DFT results

crystal & system & theory & remark & thermochemical threshold energy at 0 K [eV] \\
\hline
the gas-phase dissociative ionization e⁻ + 4-ClC6H4NH2 → C6H4Cl⁺ (SMILES Clc1cc[c]cc1) + NH2 + 2 e⁻ & parent molecule: 4-chloroaniline & PBE0-D3(BJ)//ωB97X-D3(BJ) & - & 12.96 \\
the gas-phase dissociative electron attachment e⁻ + SnCl3(OH) → SnCl2(OH) + Cl⁻ & - & B2GP-PLYP-D3(BJ)//ωB97X-D3(BJ) & not checked against measurements & 0.03 \\
dissociative attachment process e + MoBr2(CO)2 → Br⁻ + MoBr(CO)2 in the gas phase & - & B2GP-PLYP-D3(BJ)//ωB97X-D3(BJ) & not checked against measurements; a ground state's spin is unsure & 0.33 \\
gas-phase DEA channel Sn(SiH$_{3}$)$_{3}$ + e⁻ → Sn(SiH$_{3}$)$_{2}$⁻ + SiH$_{3}$ & - & CCSD(T)//ωB97X-D3(BJ) & not checked against measurements & 0.02 \\
the gas-phase dissociative electron attachment e⁻ + SnCpCl3 → SnCl3 + Cp⁻ & - & PBE0-D3(BJ)//ωB97X-D3(BJ) & not checked against measurements & 0.40 \\
gas-phase dissociative ionization e⁻ + RuCp(dmpd) → Ru(dmpd)⁺ + Cp + 2 e⁻ & dmpd: 2,4-dimethylpentadienyl & PBE0-D3(BJ)//ωB97X-D3(BJ) & not checked against measurements & 10.80 \\
gas-phase dissociative electron attachment e⁻ + iPrOH → CH3CH(CH2)OH + H⁻ & parent molecule: isopropanol & ωB97M-V//ωB97X-D3(BJ) & not checked against measurements & 3.57 \\
gas-phase dissociative ionization e⁻ + Si(tBu)Cl2 → SiCl2⁺ + tBu + 2 e⁻ & - & r2SCAN-D4//ωB97X-D3(BJ) & not checked against measurements & 11.02 \\
ion-pair production in the gas phase (e + C$_{2}$F$_{6}$ → C$_{2}$F$_{5}$⁺ + F⁻ + e) & parent molecule: hexafluoroethane & PBE0-D3(BJ)//ωB97X-D3(BJ) & not checked against measurements & 11.26 \\
gas-phase DEA channel RuO(OH)$_{2}$ + e⁻ → RuO(OH)⁻ + OH & - & r2SCAN-D4//ωB97X-D3(BJ) & not checked against measurements; a ground state's spin is unsure & 2.23 \\
gas-phase electron-impact dissociative ionization SeOF + e⁻ → O⁺ + SeF + 2e⁻ & - & ωB97M-V//ωB97X-D3(BJ) & not checked against measurements & 18.04 \\
gas-phase dissociative ionization e⁻ + SnMe2(NH2)2 → SnMe2(NH2) + NH2⁺ + 2 e⁻ & - & r2SCAN-D4//ωB97X-D3(BJ) & not checked against measurements & 14.02 \\
the gas-phase ion-pair formation e⁻ + FeH(CO)2 → FeH(CO)⁻ + CO⁺ + e⁻ & - & PBE0-D3(BJ)//ωB97X-D3(BJ) & not checked against measurements; a ground state's spin is unsure & 13.95 \\
the gas-phase ion-pair formation e⁻ + WCl5(OMe2) → WCl5⁻ + Me2O⁺ + e⁻ & - & B2GP-PLYP-D3(BJ)//ωB97X-D3(BJ) & not checked against measurements & 7.45 \\
gas-phase dissociative electron attachment e⁻ + GeHMeCl2 → GeMeCl2 + H⁻ & - & ωB97M-V//ωB97X-D3(BJ) & not checked against measurements & 2.62 \\
ion-pair production in the gas phase (e + RuF$_{2}$ → RuF⁺ + F⁻ + e) & - & r2SCAN-D4//ωB97X-D3(BJ) & not checked against measurements & 10.31 \\